Simulation summary

formula & space group & system & measured & theory & surface energy [J m-2] \\
\hline
cubic Ag (elemental silver) & Fm-3m & (111) surface plane, 21.5 Å film & Ag (Fm-3m): mean surface energy = 1.14 J/m² & PBE & 0.72 \\